Simulation summary

dicobalt hexacarbonyl tert-butylacetylene adsorbed on bare Mo(110), coverage 0.65 × 10¹⁴ cm⁻², molecular state | r2SCAN+rVV10 (remark: partly dissociated, with a bond stretched by over 18%) | shortest bond from adsorbate Co to surface Mo: 2.48 Å | shortest bond from adsorbate C to surface Mo: 2.08 Å | shortest bond from adsorbate O to surface Mo: 2.10 Å | largest change in Co-Co bond length on adsorption: 1.482 Å | largest change in Co-C bond length on adsorption: 1.428 Å | largest change in C-O bond length on adsorption: 0.193 Å